Computed values

r2SCAN predicts that Ir_Al at the Σ3 (111)[1-10] STGB in CsCl-type IrAl (energetically preferred site, antisite coverage of one per 0.62 nm²) has a d_min(Ir-Al) at the antisite atom of 2.42 angstrom, a nearest-neighbour Ir-Ir distance of the antisite atom of 2.68 angstrom, a Bader partial charge of the Ir antisite defect atom of -1.56 e and a Voronoi polyhedron volume, Ir antisite of 15.6 Å^3.